DFT results

Crystal  Space group  Case  Theory  Remark  Result
atomic I adsorbed on Ru(0001) precovered with 0.6 cymene per nm²  -  1.59 nm² cell, cymene: p-cymene  r2SCAN+rVV10//rev-vdW-DF2  the same calculation in rev-vdW-DF2 missed its lab check on clean surfaces; the clean surface's cell may differ in width  adsorption energy relative to that on the clean surface (positive = destabilized) 0.13 eV
MoO2Cl2 on 1 ML H-capped Ge(110) (one H atop each top Ge)  -  0.74 intact molecules per nm²  r2SCAN+rVV10  not checked against measurements  adsorbate binding energy E_b (more negative = stronger binding) -0.37 eV
zircon-type hafnium silicate  -  B–vacancy complex (B_Si–V_O), charge 0, spin 1/2, about Cs symmetry, nucleus: Si with 4 O at 1.62 to 1.64 Å, 2.95 Å from the atom with the most spin  HSE06 hybrid DFT  -  net spin within the atom's Voronoi cell 0.008 electrons; s-orbital spin population in the atom's PAW sphere 0.004 electrons; p-orbital spin population in the atom's PAW sphere 0.002 electrons; d-projected spin magnetization within the atom's PAW sphere 0.002 electrons
hydroxylated α-cristobalite SiO2(101) with 4.9 single silanols per nm²  -  reaction O-Ni(C5H5)* + HCOOH → O-Ni(O2CH)* + CpH (co-reactant's ligand exchange; following O-H* + NiCp2 → O-Ni(C5H5)* + CpH; the grafted Ni is bonded to one O of the surface), slab model with a 1.63 nm² lateral cell  transition-state theory on ωB97M-V//r2SCAN+rVV10  r2SCAN+rVV10 missed its lab check on barriers; a barrierless path may exist; a higher saddle may lie on the way; a spin crossing wasn't calculated; the products lie above the transition state  log10 k (s⁻¹) for barrier crossing from the adsorbed state, 300 °C 0.4; log10 k (s⁻¹) for barrier crossing from the adsorbed state, 400 °C 2.1
tungsten (W)  Im-3m  indium impurity atom on the (110) facet, unreconstructed vicinal (5 4 -1) surface, steps along [1-11], terrace width 11.6 Å, one In per 8.2 Å of step length, In substituting for a step-edge W atom  DFT (PBEsol)  converged only to about 0.04 eV  change in work function (Φ − Φ_clean) -0.03 eV
amorphous oxide with a metal composition of In:Ga:Zn = 3:1:2  -  O atom (bonded to 2 In and 2 Ga; 2.82 Å from the defect) at interstitial H (charge +1; as a hydroxyl; nearest metals In at 2.5 Å, Ga at 2.5 Å, In at 2.6 Å, In at 2.7 Å and Zn at 2.8 Å)  HSE06 on r2SCAN geometries  such values missed their lab check; a learned potential made the glass  NQCC C_Q for ¹⁷O -1.88 MHz
wurtzite ZnO with Ge on 2.08% of the cation sites and compensating vacancies on 2.08% of the cation sites  -  stress-free, one quasi-random Zn46GeO48 cell  HSE06 hybrid DFT  not checked against measurements  square of the thickness-mode electromechanical coupling factor k_t 7.1 %
F on N's site with added H near the interface of Al2O3 on GaN(0001)  -  0.4 Å inside GaN from interface 1, Al2O3/GaN on the (0001) Ga face  HSE06 hybrid DFT  one site in one model  net spin moment, q = -1 0.00 μ_B
zinc-blende ZnSe  F-43m  Li on Zn's site next to N on Se's site, charge -1, C3v symmetry, local vibrational mode: the 3rd highest of 3, degenerate  r2SCAN meta-GGA  the cell may be too small  harmonic isotope shift for ⁷Li → ⁶Li substitution at the defect Li site 24.4 cm⁻¹
gaseous PdMe2(PMe3)⁻  -  doublet, anion of: dimethyl(trimethylphosphine)palladium  ωB97X-D3(BJ)  -  E_ZPE 4.988 eV
zinc-blende GaP  F-43m  Cu on Ga's site, charge -1, spin 1/2, about C1 symmetry, nucleus: P with 1 Cu at 2.30 Å and 3 Ga at 2.34 to 2.36 Å, 2.3 Å from the atom with the most spin  PBEsol on HSE06 geometries  the isotropic part lacks core polarization; in a test radical the isotropic part was over 25% off the all-electron value  ³¹P Fermi contact hyperfine constant 163 MHz; dipolar ³¹P hyperfine coupling T (A∥ = A_iso + 2T) 60.9 MHz
A-lanthanum oxide  -  Sr–H complex (Sr_La–H_i), charge -1, spin 1/2, about Cs symmetry, nucleus: H with 6 O at 2.46 to 2.53 Å, 5 La at 2.70 to 2.79 Å and 1 Sr at 2.71 Å, part of the defect and with the most spin  r2SCAN on HSE06 geometries  this charge is never the stable one  ¹H isotropic hyperfine coupling constant 1131 MHz; axial component b of the ¹H hyperfine tensor (with A∥ = a + 2b) 2.34 MHz; net spin within the atom's Voronoi cell 0.618 electrons
MoCl5 adsorbed on Si-terminated tetragonal MoSi2(112) precovered with 5.6 I per nm²  -  1.24 nm² cell  rev-vdW-DF2  this method missed its lab check on clean surfaces; the surface itself rearranges; the layer rearranges into a higher form than its reference, and a lower one may exist; an adsorbed state may be short-lived; the search may have missed a lower arrangement of the layer; it binds differently on the clean surface  adsorption energy relative to that on the clean surface (positive = destabilized) 2.37 eV
8-formula-unit SrZrO3 perovskite supercell with 6 Hf substituted for Zr  -  unstressed P21/m structure, one quasi-random configuration, a ≤ b ≤ c in pseudocubic notation  r2SCAN+rVV10  not checked against measurements  lattice parameter a 4.076 Å; lattice constant b 4.084 Å; unit-cell dimension c 4.084 Å; V per formula unit 67.99 Å³; mean metal–anion–metal bridging angle between octahedra 157.0 degrees; largest cell-angle deviation Δθ_max from 90° 0.3 degrees
amorphous In-Ga-Zn oxide (In:Ga:Zn = 2:3:1)  -  O atom (bonded to 1 In, 2 Ga and 1 Zn; 2.39 Å from the defect) at an O vacancy holding one H (charge +1; as H on metal; the missing O was bonded to 1 In and 2 Ga; nearest metals Ga at 1.8 Å, In at 2.2 Å, Ga at 2.5 Å, Ga at 3.4 Å and Ga at 3.8 Å)  r2SCAN meta-GGA  such values missed their lab check; a learned potential made the glass  NQCC C_Q for ¹⁷O -1.82 MHz; asymmetry parameter η of the electric field gradient tensor 0.53
shorted metal-ferroelectric-metal structure of Pca2_1 Hf0.5Zr0.5O2(001) with Ti-terminated TiN(111) as top and bottom electrodes  -  8 cation planes thick, ordered alloy, rock-salt TiN strained to fit the film, abrupt single-domain model, polarization counted from cubic fluorite, with W in place of the metal of the electrode's first plane at its top interface, polarized away from the top interface, at the interface that the polarization points away from  r2SCAN+rVV10  not checked against measurements; the film became distorted at an interface  2D density of Hf(film)···W(electrode) close contacts 13.9 per nm²; minimum distance between Hf in the film and W in the electrode 2.92 Å; average Hf–W contact length (Hf in the film, W in the electrode) 3.42 Å
GaN(10-10) with all Ga on-top sites singly occupied by NH2 and all N on-top sites by H  -  band of the symmetric N-H stretch of weakly hydrogen-bonded NH2 bonded to Ga (4 modes per cell) at the reacting site before the step N-H* + HfCl4 → N-HfCl3* + HCl, computational cell 1.0 nm² in area  r2SCAN+rVV10  -  mean bond length ⟨r⟩ of the stretching bonds 1.020 Å; Cartesian interatomic force constant along the bond 39.2 eV/Å²; H-bond length d(H···N) 2.25 Å
(0001)-oriented β-Si3N4 with 6.0 NH2 and 6.0 NH surface species per nm²  -  band of the rock of CH3 bonded to N (mixed with the antisymmetric N-C stretch of CH3 bonded to N; the 2nd highest in wavenumber of 3 such; 2 modes per cell) at the reacting site after the step N-H* + HfCp(NMe2)3 → N-Hf(C5H5)(NMe2)2* + HNMe2, computational cell 1.5 nm² in area  DFT (PBEsol)  such values missed their lab check in r2SCAN+rVV10; the product may have lower forms  intensity-weighted ⟨ν̃_harm⟩ 1104 cm⁻¹
niobium carbide (NbC)  Fm-3m  Re substitutional on Nb, chemical potentials bounded by the elemental phases or spontaneous vacancy formation, competing compounds not considered  optB86b-vdW on r2SCAN geometries  not checked against measurements  heat of solution of bulk rhenium at the Nb-rich limit 1.52 eV; heat of solution of bulk rhenium at the C-rich limit 1.39 eV
amorphous In-Ga oxide (In:Ga = 1:1)  -  O atom (neighbours In at 2.05 Å (which has 4 O), In at 2.28 Å (6 O), In at 2.29 Å (6 O), In at 2.56 Å (7 O); 3.61 Å from the defect) at an O vacancy holding two H (charge 0; as two H on metals; the missing O was bonded to 3 In and 1 Ga; nearest metals In at 1.9 Å, In at 2.1 Å, Ga at 2.4 Å, In at 2.5 Å and In at 3.9 Å)  LAK on r2SCAN geometries  such values missed their lab check; a learned potential made the glass  NQCC C_Q for ¹⁷O -3.38 MHz; asymmetry parameter η of the electric field gradient tensor 0.69
monoclinic ZrO2  P21/c  Ge on Zr's site next to Ge on Zr's site, charge +1, spin 1/2, about Ci symmetry  DD-PBE0 on HSE06 geometries  -  sum of Ge atomic spin populations -0.02 electrons; sum of O atomic spin populations 1.02 electrons; sum of Zr atomic spin populations -0.01 electrons
rhodium aluminide (RhAl)  Pm-3m  argon trapped by the rhodium vacancy, Ar neighbors: 8 Al + 6 Rh, incl. vacancy formation energy, μ(Ar) from Ar(g), μ(Rh) from elemental Rh  RPBE on rescaled r2SCAN geometries  not checked against measurements  solution energy E_sol excluding zero-point energy 8.75 eV; ΔE_sol (with r2SCAN ZPE correction) 8.79 eV
amorphous In-Ga oxide (In:Ga = 1:5)  -  O atom (bonded to 1 In and 2 Ga; 3.58 Å from the defect) at an O vacancy holding two H (charge 0; as two H on metals; the missing O was bonded to 1 In and 2 Ga; nearest metals Ga at 1.6 Å, Ga at 2.1 Å, In at 2.4 Å, Ga at 3.2 Å and Ga at 3.6 Å)  HSE06 on r2SCAN geometries  such values missed their lab check; a learned potential made the glass  NQCC C_Q for ¹⁷O 5.16 MHz
amorphous oxide with a metal composition of In:Ga:Zn = 2:1:1  -  O atom (bonded to 4 In; 3.72 Å from the defect) at interstitial H (charge +1; as a hydroxyl; nearest metals Zn at 2.5 Å, In at 2.5 Å, Ga at 2.7 Å, In at 2.7 Å and In at 2.9 Å)  r2SCAN meta-GGA  such values missed their lab check; a learned potential made the glass; includes a lasting rearrangement of the glass  NQCC C_Q for ¹⁷O -3.30 MHz; asymmetry parameter η of the electric field gradient tensor 0.44